According to GGA-PBE, LuAP (LuAlO3) (space group No. 140) has a min. optical phonon freq. at Γ (imag. as negative) of -211.7 cm^-1. At the PBE+U level, MnCaGeO5 (space group No. 15) shows a magnetic moment per atom of 0.38 Bohr magnetons per atom. According to r2SCAN meta-GGA, In4PN3 (space group No. 215) has a G_VRH of 44.85 GPa, a VRH Young's modulus of 118.9 GPa, a c11 of 150.1 GPa, a c12 of 94.99 GPa, a c44 of 62.18 GPa and an isotropic Poisson ratio (VRH) of 0.325. At the MACE-MPA-0 (machine-learned potential) level, BaNa2NBr (space group No. 123) (+2% isotropic strain within the (110) plane) shows an elastic strain energy of 4.150 meV/atom and a ⟨σ_∥⟩ (tension positive) of 1.216 GPa. According to PET-MAD-S 1.6 (machine-learned potential), Cd2SrAs2 (space group No. 164) (uniaxial strain ∥ [1-100]: +1%) (remark: without LO-TO splitting) has a top zone-centre optical mode of 159 cm^-1. According to GGA-PBEsol, AlGa2N3 (space group No. 8) (+1.5% isotropic strain within the (001) plane) has a longest center-to-vertex distance in the Ga coordination polyhedron of 1.980 angstrom and a lattice strain perpendicular to the (001) planes of -1.144 %. At the r2SCAN meta-GGA level, GaBN2 (space group No. 156) (+0.8% isotropic strain within the (0001) plane) shows an atomic volume of 8.8 Å³ per atom. At the r2SCAN meta-GGA level, vanadium disulfide (VS2) (space group No. 60) shows a computed band-gap energy of 0.00 eV. According to GGA-PBE, strontium cerate (SrCeO3) (space group No. 156) ((0001) plane strained biaxially by -3%, remaining dimensions unchanged) has a static k value of 20.9. According to DFT-LDA, VRuO4 (space group No. 65) (+0.5% isotropic strain within the (001) plane) has a computed band-gap energy of 0.00 eV. According to r²SCAN+rVV10, GePbC (space group P3m1) has an electronic density of states near the Fermi level (within about 0.2 eV) of 0.297 states/eV per atom. According to r2SCAN meta-GGA, a sheet of ScTe3 has an electronic density of states near the Fermi level (within about 0.2 eV) of 0.292 states/eV per atom. According to GGA-PBE, W2Nb (space group No. 164) has an atomic volume of 16.6 Å³ per atom. At the PET-MAD-S 1.6 (machine-learned potential) level, Ag2FCl (space group No. 123) shows an E_form of -0.87 eV/atom. At the GGA-PBE level, In4Te3S (space group No. 65) shows a cell length a of 7.115 angstrom, a lattice parameter b of 12.12 angstrom, a c-axis lattice parameter of 11.97 angstrom, a mass per unit volume of 5.627 g cm⁻³, an average distance from each atom to its closest neighbor of 2.946 angstrom and a minimum first-shell distance around In of 2.530 angstrom. At the GGA-PBEsol level, HfPt6Si6 (space group P6/mmm) (at 10 GPa) (remark: doubtful) shows an electronic density of states near the Fermi level (within about 0.4 eV) of 0.434 states/eV per atom. According to SevenNet-0 (machine-learned potential), Fe4MnNb (space group No. 186) has a G_VRH of 54.97 GPa, a VRH Young's modulus of 146.2 GPa, a c11 of 207.6 GPa, a c12 of 101.2 GPa, a c13 of 103.9 GPa and a c33 of 263.6 GPa. At the MACE-MPA-0 (machine-learned potential) level, Sc5YN6 (space group No. 47) (-3% isotropic strain within the (001) plane) shows an elastic strain energy of 31.05 meV/atom and a ⟨σ_∥⟩ (tension positive) of -14.49 GPa. According to PBE0@PBE, monoclinic hafnia (space group No. 14) (+1.8% [001]/[010] shear strain) has a computed band-gap energy of 6.60 eV. Experiment gives unstrained HfO2 (monoclinic, P21/c) a band gap of 5.8 eV. According to r2SCAN meta-GGA, PbSi2 (space group No. 156) has an electronic density of states near the Fermi level (within about 0.2 eV) of 0.069 states/eV per atom. According to PET-OMAD-S (machine-learned potential), NbLi4O4 (space group No. 87) (+1% isotropic strain within the (001) plane) has an atomic volume of 10.7 Å³ per atom. According to PET-MAD-S 1.6 (machine-learned potential), L10 TiGa (space group P4/mmm) (+1.2% biaxial strain in the (001) plane) has a min. optical phonon freq. at Γ (imag. as negative) of 198.4 cm^-1. At the BLYP level, wolframite-type scandium tantalate (space group No. 13) (-4.5% isotropic strain within the (001) plane) shows an atomic volume of 11.6 Å³ per atom. At the SevenNet-l3i5 (machine-learned potential) level, NbTaY2O8 (space group No. 5) (-2% isotropic strain within the (001) plane) shows an elastic strain energy of 6.223 meV/atom and a ⟨σ_∥⟩ (tension positive) of -4.121 GPa.